First-principles data

PET-MAD-S 1.6+D3(BJ) (machine-learned potential) gives NaCu3ZrSe2S2 (Cmm2) a frequency of the lowest Γ-point optical mode (negative values denote imaginary frequencies) of 62.18 cm^-1.
rVV10 gives C2H4N2S2 (P21/c) (at 2 GPa) a frequency of the lowest Γ-point optical mode (negative values denote imaginary frequencies) of 76.82 cm^-1.
PBEsol gives Tl2SCl4Br2 (I4/mmm) a frequency of the lowest Γ-point optical mode (negative values denote imaginary frequencies) of 15.40 cm^-1, an average ε∞ of 5.788 and a long-wavelength index of refraction (isotropic average) of 2.406.
PET-OMAD-S (machine-learned potential) predicts that Na2AgP (Cmcm) has a frequency of the lowest Γ-point optical mode (negative values denote imaginary frequencies) of 68.62 cm^-1.
r2SCAN gives WAs (I41md) (on the lattice of TaAs) a frequency of the lowest Γ-point optical mode (negative values denote imaginary frequencies) of 87.33 cm^-1.
SevenNet-0 (machine-learned potential) gives BaMnSb (P4/nmm) (remark: not the ground state) a frequency of the lowest Γ-point optical mode (negative values denote imaginary frequencies) of 42.85 cm^-1.
SevenNet-l3i5 (machine-learned potential) gives Mn3Ag11 (C2/m) a frequency of the lowest Γ-point optical mode (negative values denote imaginary frequencies) of 36.51 cm^-1.
PBEsol gives Rb2GeSe2O8 (R-3m) a frequency of the lowest Γ-point optical mode (negative values denote imaginary frequencies) of -57.08 cm^-1, an average ε∞ of 3.560, a long-wavelength index of refraction (isotropic average) of 1.887 and a birefringence (ne − no) of -0.155.
PET-MAD-S 1.6 (machine-learned potential) predicts that TaAsS (Immm) has a frequency of the lowest Γ-point optical mode (negative values denote imaginary frequencies) of 93.93 cm^-1.
PET-MAD-S 1.6 (machine-learned potential) gives La6Bi3PS2 (C2/m) a frequency of the lowest Γ-point optical mode (negative values denote imaginary frequencies) of 50.43 cm^-1.
r2SCAN predicts that EuAuTeF (P4/nmm) has a frequency of the lowest Γ-point optical mode (negative values denote imaginary frequencies) of -37.93 cm^-1.
PBEsol gives SrPb2Se3 (Immm) a frequency of the lowest Γ-point optical mode (negative values denote imaginary frequencies) of 47.64 cm^-1, an average ε∞ of 12.60 and a long-wavelength index of refraction (isotropic average) of 3.549.
PBEsol gives In4MnPd5 (P4/mmm) (remark: not the ground state) a frequency of the lowest Γ-point optical mode (negative values denote imaginary frequencies) of 47.92 cm^-1.
SevenNet-0 (machine-learned potential) gives MgHf3Ir2NiIn2 (Amm2) (remark: doubtful: it relaxed to a cell whose proportions differ from the given one's by over 8%) a frequency of the lowest Γ-point optical mode (negative values denote imaginary frequencies) of 50.11 cm^-1.
PET-OMat-S+D3(BJ) (machine-learned potential) gives C4H12F4O2Se2Sn2 (P-1) (at 2 GPa) a frequency of the lowest Γ-point optical mode (negative values denote imaginary frequencies) of 56.49 cm^-1.
SevenNet-0 (machine-learned potential) predicts that La2NP (P4/nmm) has a frequency of the lowest Γ-point optical mode (negative values denote imaginary frequencies) of 18.24 cm^-1.